Simulation summary

* 4H-SiC, boron-for-carbon substitution, C(k) site, total magnetization 2 μ_B (q = +1) and 1 μ_B (q = 0): HSE06 configuration coordinate displacement ΔQ for the +1/0 transition 0.76 amu^½ Å, largest single-atom relaxation between charge states +1 and 0 0.07 Å